Task: estimate the ωB97X-D3(BJ) result for the gas-phase protolysis Pt(CH3)2(cod) + PH3 → Pt(CH3)(PH2)(cod) + CH4 (cod: 1,5-cyclooctadiene).
Answer: internuclear separation of the reacting Pt–C bond in the first reactant 2.06 angstrom, Mayer bond order in reactant 1 of the Pt–C bond involved in the reaction 0.93, Hirshfeld charge of Pt in the first reactant 0.36 e, r(H-P) for the reacting bond of reactant 2 1.42 angstrom and BO_Mayer(H–P) of the reacting bond in reactant 2 0.98

Q: What does r2SCAN+rVV10 give for the band of the N-C stretch of CH2 bonded to C and N (mixed with the N-C stretch of CH3 bonded to N; the highest in wavenumber of 3 such; 3 modes per cell) at the reacting site after the step Hf(NEtMe)4 → Hf(NEtMe)3* + NEtMe* on bare α-quartz SiO₂(0001), closed by siloxane bridges (simulation cell of 1.4 nm²) (remark: such values missed their lab check in r2SCAN+rVV10; the product may have lower forms)?
A: The harmonic wave number of the lowest-energy mode in the band is 1175 cm⁻¹ and the harmonic frequency ω of the band's highest-frequency mode is 1185 cm⁻¹.